the oxygen vacancy with an added fluorine atom near the interface of monoclinic HfO2(001) deposited on amorphous SiO2 (0.2 Å from interface 1, on the monoclinic HfO2 side) was studied in HISS (remark: one site in one model; shallow levels aren't counted; the defect moves or rebonds away from this site; includes a wider rearrangement of the stack; its depth differs with its charge), where its stable charge with the Fermi level at the VBM of monoclinic HfO2 equals 1 e and its stable charge with the Fermi level at the CBM of monoclinic HfO2 equals -1 e.